Compound  Symmetry  System  Method  Remark  Cleaving energy [J/m²]
In4Se3S  Cm  freestanding sheet, thickness of 2 layers  PBE+D3(BJ)  -  0.31
BiSbSeTe2  R3m  freestanding sheet, 1L nanosheet  PBE+D3(BJ)  -  0.45
MoWS4  Cm  freestanding sheet, thickness of 3 layers  PET-OMat-S+D3(BJ) (machine-learned potential)  -  0.53
GeBiSbTe4  R3m  freestanding sheet, thickness of 2 layers  LDA  doubtful: it includes the strain energy of another functional's geometry  0.28
BiInSe3  R3m  freestanding sheet, 1L nanosheet  PBE+D3(BJ)  -  0.39
ReVS3Te  Pmn21  freestanding sheet, 1L nanosheet  MACE-MPA-0+D3(BJ) (machine-learned potential)  -  0.59
molysite (FeCl3)  -  freestanding sheet, thickness of 2 layers  rVV10  not the ground state  0.26
GeBiInTe4  R3m  sheet, 2 layers  rev-vdW-DF2  -  0.38
Bi2Sb4Te9  Cm  freestanding sheet, 1L nanosheet  MACE-MPA-0+D3(BJ) (machine-learned potential)  -  0.50
beta-V2O5  -  freestanding sheet, 1L nanosheet  PET-OMAD-S+D3(BJ) (machine-learned potential)  -  0.47
SnBiSbS4  R3m  sheet, 1 layer  LDA  -  0.21
PbBrI  R3m  freestanding sheet, 1L nanosheet  vdW-DF-cx  -  0.25
TaPbPCl  P3m1  freestanding sheet, thickness of 3 layers  PBE+D3(BJ)  -  0.37
Sb4Se3Te3  Cm  freestanding sheet, 1L nanosheet  SevenNet-l3i5+D3(BJ) (machine-learned potential)  -  0.43
HfSSe  P3m1  freestanding sheet, 1L nanosheet  PET-MAD-S 1.6+D3(BJ) (machine-learned potential)  -  0.34
InS  C2/m  freestanding sheet, 1L nanosheet  PET-OMat-S+D3(BJ) (machine-learned potential)  -  0.49